## MoZn4Cd2 (I4/mmm)
MACE-MPA-0 (machine-learned potential) results
formation energy: 0.09 eV/atom

## Mg$_3$NiAu$_2$ (P4/mmm)
DFT-HSE06 results
remark: doubtful: it includes the strain energy of another functional's geometry
formation energy: -0.44 eV/atom

## NaCuMnSe$_2$ (Cm)
DFT-PBEsol results
formation energy: -0.55 eV/atom

## ordered Si$_{1.5}$Sn$_{0.5}$C (P3m1)
DFT-HSE06 results
formation energy: 0.44 eV/atom

## Cs$_2$CdClI$_3$ (Immm)
DFT-PBEsol results
formation energy: -1.40 eV/atom

## In$_2$GaP$_3$ (P-4m2)
DFT-PBEsol results
formation energy: -0.25 eV/atom

## IrPt$_2$PdSi$_4$ (Pm)
SevenNet-l3i5 (machine-learned potential) results
formation energy: -0.66 eV/atom

## H$_4$NiO$_2$Br$_2$ (C2/m)
DFT-r2SCAN results
formation energy: -0.97 eV/atom

## AgZrPO$_5$ (C2/c)
TM results
remark: doubtful: it includes the strain energy of another functional's geometry
formation energy: -2.34 eV/atom

## Sr$_2$PdCd (P4/mmm)
vdW-DF2 results
formation energy: -0.70 eV/atom

## MgTi$_2$C (R-3m)
SevenNet-0 (machine-learned potential) results
formation energy: -0.53 eV/atom

## ordered In$_{0.75}$Ga$_{0.25}$SbSeTe$_2$ (Pm)
vdW-DF2 results
formation energy: -0.21 eV/atom

## Pd4In3Sn2Sb (P3m1)
DFT-r2SCAN results
formation energy: -0.43 eV/atom

## Hf4RuAg3 (P4/mmm)
DFT-r2SCAN results
formation energy: -0.13 eV/atom

## Sn2Ge5Se3Te4 (Cm)
DFT-r2SCAN results
formation energy: -0.12 eV/atom

## Y2ScInSb4 (I-4m2)
DFT-PBEsol results
formation energy: -0.73 eV/atom